{"compound": "NiLuC2", "space_group": "Amm2", "method": "r2SCAN", "B0 [GPa]": 178}
{"compound": "Ba3Ti2O7", "space_group": "I4/mmm", "method": "HSE06", "theoretical direct gap Eg^dir [eV]": 3.42}
{"compound": "platinum(IV) iodide", "space_group": "Cmmm", "method": "HSE06", "theoretical VBM–CBM gap [eV]": 0.00}
{"compound": "GaCoAc2O6", "space_group": "Fm-3m", "method": "r2SCAN+U", "magnetization M [μB per atom]": 0.00}
{"compound": "GaSc3O", "space_group": "Pm-3m", "method": "PBEsol", "λ⟨ω²⟩ [meV²]": 276, "Allen–Dynes logarithmic average frequency [meV]": 24.9}
{"compound": "CaPt2As2", "space_group": "P4/nmm", "method": "r2SCAN", "frequency of the highest optical mode at q = 0 neglecting LO–TO splitting [cm-1]": 227, "minimum optical vibrational frequency [cm-1]": -55}
{"compound": "MgCN2", "space_group": "R-3m", "method": "r2SCAN+rVV10", "minimum optical vibrational frequency [cm-1]": 263, "frequency of the highest optical mode at the Γ point (LO–TO splitting included) [cm-1]": 2286, "combined spectral width of the hyperbolic regions [cm-1]": 329}
{"compound": "LaYAu", "space_group": "Pnma", "method": "PBEsol", "enthalpy of formation [eV/atom]": -0.58}
{"compound": "Sc3Dy2S6", "space_group": "C2/m", "method": "r2SCAN", "B0 [GPa]": 85}
{"compound": "Pd3Nb2Se8", "space_group": "Pbam", "method": "r2SCAN", "magnetization M [μB per atom]": 0.00}
{"compound": "AlCdBr4", "space_group": "P-3", "method": "r2SCAN+rVV10", "magnetization M [μB per atom]": 0.00}
{"compound": "CdHg2Se2I2", "space_group": "P-4m2", "method": "r2SCAN+rVV10", "enthalpy of formation [eV/atom]": -0.41}
{"compound": "ZrNiSi", "space_group": "F-43m", "system": "temperature: 300", "method": "Boltzmann equation in PET-OMat, on a structure that the potential relaxed and DFT didn't", "wave-like tunneling fraction of κL at room temperature from the Boltzmann transport equation with a machine learning potential [%]": 1, "four-phonon scattering fraction for heat-carrying phonons at room temperature (BTE, MLIP) [%]": 4, "phonon mean free path at 50% cumulative lattice thermal conductivity at room temperature (BTE, machine-learning potential) [nm]": 95.7}
{"compound": "SnSbTe", "space_group": "P-3m1", "method": "r2SCAN", "magnetization M [μB per atom]": 0.00}
{"compound": "TiSr2GeN4", "space_group": "P4mm", "method": "r2SCAN", "magnetization M [μB per atom]": 0.00}
{"compound": "irarsite (IrAsS)", "space_group": "P213", "method": "HSE06", "theoretical VBM–CBM gap [eV]": 2.46}